Simulation summary

PBEsol gives BaFe₂P₂Cl₂ [C2/m] (remark: doubtful) an electronic density of states near the Fermi level (within about 0.2 eV) of 0.368 states/eV per atom and a spin polarization near the Fermi level of 33.09 %. PBE gives rock-salt GaAs an electronic density of states near the Fermi level (within about 0.2 eV) of 0.546 states/eV per atom and an average Fermi velocity of 9.558 10⁵ m/s. PBEsol predicts that ordered HgS₀.₅Te₀.₅ [R3m] has an electronic density of states near the Fermi level (within about 0.2 eV) of 0.085 states/eV per atom, a G_Hill of 13.24 GPa, a Young's modulus E in the Hill approximation of 36.37 GPa, an elastic modulus C11 of 69.67 GPa, an elastic modulus C12 of 36.75 GPa and an elastic modulus C13 of 34.87 GPa. LDA predicts that Cu2ZnSnSe4 [P4mm] has an electronic density of states near the Fermi level (within about 0.2 eV) of 0.492 states/eV per atom.